Simulation summary

At the DFT-r2SCAN level, Ti2GeSi3 (space group Pmmn) shows an incompressibility of 130 GPa.

At the r2SCANh level, magnesium thioaluminate (MgAl2S4) (space group #166) shows a formation energy per atom of -1.40 eV/atom.

At the r2SCAN+rVV10 level, YPSe3 (space group #14) shows a mean atomic volume of 24.6 Å³ per atom.

According to r2SCAN+DMFT at 600 K with a fixed double counting, W3Mn2C (space group P4132) (double counting: fixed, bands: r2scan, kelvin: 600) has a magnetic-ion share of the DMFT DOS at the gap edge where that share is smaller (0 if gapless or if a wide band sets the gap) of 0.00 %.

At the DFT-r2SCAN level, Mn2CoZn (space group #1) shows a calculated E_gap of 0.00 eV.

According to r2SCAN+rVV10, the (011) face of Fe2Ge (space group #57) has a surface formation energy of 1.54 J/m^2.

At the r2SCAN+U level, Zn2FeScO5 (space group Pc) shows a largest site-resolved magnetic moment of 3.81 μ_B, a J_s of 0.00 T and a lowest energy among non-FM spin configurations, referenced to FM of -129 meV per magnetic atom.

According to DFT-r2SCAN, LiLa3HfTiO9 (space group #14) has a ρ of 6.83 g cm⁻³, a decomposition energy ΔE_d (compound minus competing phases) of 5 meV per atom and a cohesive energy per atom of 6.91 eV/atom.